Calculated properties

A 2D slab of As2OS2 (P1, no. 1) (2 monolayers) was studied in rVV10, where its cleaving energy equals 0.42 J m-2.